[PBEsol] AlInO3 [No. 161], in the unit cell of ScInO3 (remark: without LO-TO splitting): highest-frequency Γ mode without LO–TO splitting = 547 cm⁻¹
[MACE-MPA-0 (machine-learned potential)] Ge2Ru [No. 64] (remark: without LO-TO splitting): highest-frequency Γ mode without LO–TO splitting = 236 cm⁻¹
[PBE] MgH4O2Cl2 [C2/m] (remark: without LO-TO splitting): highest-frequency Γ mode without LO–TO splitting = 3491 cm⁻¹
[PBE+D3(BJ)] Hg2SeTe [R3m] (remark: without LO-TO splitting): highest-frequency Γ mode without LO–TO splitting = 159 cm⁻¹